- trigonal thallium hexafluorogermanate (Tl2GeF6) (P-3m1, No. 164): derived from HSE06, and from the study of self-trapping (r2SCAN, with the carrier's self-interaction removed), with any spin-orbit correction calculated band gap (including any spin-orbit correction) minus the self-trapped hole level depth 2.53 eV